tetragonal BaPt₂S₃ (barium platinum sulfide) [P4₁2₁2, no. 92] by r2SCAN + spin-orbit coupling -> E_g (r2SCAN+SOC) 1.54 eV
orthorhombic magnesium cyanamide (MgCN₂) [Pnma, no. 62] by r2SCAN + spin-orbit coupling -> E_g (r2SCAN+SOC) 4.91 eV
C22H12N4 [P-1] by r2SCAN + spin-orbit coupling -> E_g (r2SCAN+SOC) 0.57 eV
monoclinic Ca2 Ga1 Ge1 N1 [P2₁/m, no. 11] by r2SCAN + spin-orbit coupling -> E_g (r2SCAN+SOC) 0.11 eV
orthorhombic LuRhO₃ (lutetium rhodium oxide) [Pnma, no. 62] by r2SCAN + spin-orbit coupling -> E_g (r2SCAN+SOC) 1.34 eV [expt.: band gap = 2.2 eV]
triclinic C₁₁H₁₁NO₅Zn [P1̄, no. 2] by r2SCAN + spin-orbit coupling -> E_g (r2SCAN+SOC) 3.40 eV
K2Cd2Si2O7 [P-31m] by r2SCAN + spin-orbit coupling -> E_g (r2SCAN+SOC) 3.34 eV
rhombohedral As1 K1 O8 P2 [R3̄, no. 148] by r2SCAN + spin-orbit coupling -> E_g (r2SCAN+SOC) 4.24 eV
NaSb3O4Br2 [Amm2] by r2SCAN + spin-orbit coupling -> E_g (r2SCAN+SOC) 1.88 eV
rhombohedral Cs₂U₃HfO₁₂ (cesium uranium hafnium oxide) [R3̄m, no. 166] by r2SCAN + spin-orbit coupling -> E_g (r2SCAN+SOC) 1.63 eV
cubic BaAgP (barium silver phosphide) [P2₁3, no. 198] by r2SCAN + spin-orbit coupling -> E_g (r2SCAN+SOC) 1.09 eV
monoclinic C₁₃H₁₈O₃ [P2₁, no. 4] by r2SCAN + spin-orbit coupling -> E_g (r2SCAN+SOC) 4.64 eV
hexagonal Rb₂KBi intermetallic [P6₃/mmc, no. 194] by r2SCAN + spin-orbit coupling -> E_g (r2SCAN+SOC) 0.00 eV
monoclinic C₈H₁₄INO₂Si [P2₁, no. 4] by r2SCAN + spin-orbit coupling -> E_g (r2SCAN+SOC) 2.32 eV
monoclinic Ba2 Ga1 P1 Si1 [P2₁/m, no. 11] by r2SCAN + spin-orbit coupling -> E_g (r2SCAN+SOC) 0.14 eV
orthorhombic Y₂MgS₄ (yttrium magnesium sulfide) [Cmc2₁, no. 36] by r2SCAN + spin-orbit coupling -> E_g (r2SCAN+SOC) 1.71 eV [expt.: Y2MgS4 (phase not stated): band gap = 2.38 eV (monoclinic)]
rhombohedral B2 O6 Ra1 Ti1 [R3̄m, no. 166] by r2SCAN + spin-orbit coupling -> E_g (r2SCAN+SOC) 2.57 eV
CsRb4CuP2 [P63/mmc] by r2SCAN + spin-orbit coupling -> E_g (r2SCAN+SOC) 0.47 eV
orthorhombic K₂NaAlAs₂ (potassium sodium aluminum arsenide) [Ibam, no. 72] by r2SCAN + spin-orbit coupling -> E_g (r2SCAN+SOC) 1.74 eV
KNa3Au2Bi2 [Pm] by r2SCAN + spin-orbit coupling -> E_g (r2SCAN+SOC) 0.35 eV
Hf2ON2 [P1] by r2SCAN + spin-orbit coupling -> E_g (r2SCAN+SOC) 2.39 eV
Mg3Cd(CO3)4 [R32] by r2SCAN + spin-orbit coupling -> E_g (r2SCAN+SOC) 4.48 eV
monoclinic Br2 I1 Sr1 [C2/m, no. 12] by r2SCAN + spin-orbit coupling -> E_g (r2SCAN+SOC) 1.88 eV
K2Zn3(SeO3)4 [C2/c] by r2SCAN + spin-orbit coupling -> E_g (r2SCAN+SOC) 4.64 eV
rhombohedral KLi₂LaCl₆ (potassium lithium lanthanum chloride) [R3, no. 146] by r2SCAN + spin-orbit coupling -> E_g (r2SCAN+SOC) 4.61 eV
trigonal As1 Cl6 Cs1 Sr1 [P312, no. 149] by r2SCAN + spin-orbit coupling -> E_g (r2SCAN+SOC) 3.81 eV
monoclinic ThS₃ (thorium sulfide) [P2₁/m, no. 11] by r2SCAN + spin-orbit coupling -> E_g (r2SCAN+SOC) 2.23 eV
triclinic C₁₂H₉BrN₄O [P1̄, no. 2] by r2SCAN + spin-orbit coupling -> E_g (r2SCAN+SOC) 2.34 eV
orthorhombic Mg7 N6 Si1 [Ibam, no. 72] by r2SCAN + spin-orbit coupling -> E_g (r2SCAN+SOC) 2.23 eV
tetragonal Bi2 O1 S1 Sr5 [P4/mmm, no. 123] by r2SCAN + spin-orbit coupling -> E_g (r2SCAN+SOC) 0.71 eV
orthorhombic C₈H₈N₂ [P2₁2₁2₁, no. 19] by r2SCAN + spin-orbit coupling -> E_g (r2SCAN+SOC) 3.15 eV
Ti3Pt4Sb4 [I-42m] by r2SCAN + spin-orbit coupling -> E_g (r2SCAN+SOC) 0.86 eV